First-principles data

Bi2Te2Se, atomically thin sheet, +2% biaxial strain in its plane | PBE+D3(BJ) (remark: doubtful) | ionization potential: 6.0 eV